Simulation summary

Task: estimate the PBEsol result for the La-Zr-Ni compound LaZr2Ni in P4/mmm, no. 123.
Answer: elastic Debye temperature 240.4 K

Task: estimate the PBEsol result for PdSiTe in F-43m.
Answer: elastic Debye temperature 179.3 K

Q: What does HISS+SOC give for the V-Pd compound VPd in P4/mmm, no. 123?
A: The elastic Debye temperature is 407.6 K.

Task: estimate the PBEsol result for PtPbS (platinum lead sulfide) in Pca21, no. 29.
Answer: elastic Debye temperature 256.7 K

Task: estimate the PBEsol result for Na1 Rh1 S1 Se1 in R3m, no. 160.
Answer: elastic Debye temperature 265.9 K

Task: estimate the HSE06 result for LaPt2Al in R-3m.
Answer: elastic Debye temperature 222.2 K

Task: estimate the HSE06 result for Hf2NiSi2 (hafnium nickel silicide) in Immm, no. 71.
Answer: elastic Debye temperature 445.8 K

Q: What does PET-MAD-S 1.6 (machine-learned potential) give for Ba4Zn5Bi in C2/m?
A: The elastic Debye temperature is 146.6 K.

Task: estimate the PBEsol result for TiIn3N4 in Pm.
Answer: elastic Debye temperature 348.8 K

Task: estimate the PBEsol+U result for Li2BaHfO4 (lithium barium hafnium oxide) in I-42m, no. 121.
Answer: elastic Debye temperature 309.1 K

Q: What does r²SCAN give for MgSe2 (magnesium selenide) in Pnnm, no. 58?
A: The elastic Debye temperature is 295.3 K.

Q: What does PBEsol give for Hf2 O8 Si1 Sn1 in I-4m2, no. 119?
A: The elastic Debye temperature is 447.8 K.

Q: What does PBEsol give for Mg1 O4 Si1 Zn1 in Imma, no. 74?
A: The elastic Debye temperature is 709.5 K.

Q: What does r²SCAN give for the Sc-Y compound Sc2Y in I4/mmm, no. 139?
A: The elastic Debye temperature is 201.3 K.

Task: estimate the HSEsol result for Se1 Si1 Y2 in P4/mmm, no. 123.
Answer: elastic Debye temperature 365.5 K

Q: What does PBEsol give for AuAsS in Pnma?
A: The elastic Debye temperature is 144.4 K.

Task: estimate the PBEsol result for Ba1 Cs1 Rb1 S4 Th1 in P2/m, no. 10.
Answer: elastic Debye temperature 217.5 K

Task: estimate the r²SCAN result for BaK2HfSe3S in P1.
Answer: elastic Debye temperature 165.8 K

Q: What does r²SCAN give for NiWF6 (nickel tungsten fluoride) in R-3, no. 148?
A: The elastic Debye temperature is 283.3 K.

Task: estimate the PBEsol result for Ba1 O6 Pt1 S1 in P312, no. 149.
Answer: elastic Debye temperature 380.4 K

Q: What does HSE06 give for Sc3SnTe2 in Immm?
A: The elastic Debye temperature is 301.2 K.

Q: What does WC give for Mg2Zn3Se5 in I-4m2?
A: The elastic Debye temperature is 241.3 K.

Task: estimate the PBEsol result for Nb5Mn in Cmmm.
Answer: elastic Debye temperature 305.8 K

Q: What does SevenNet-0 (machine-learned potential) give for GaAlSe3 (gallium aluminum selenide) in Cc, no. 9?
A: The elastic Debye temperature is 216.3 K.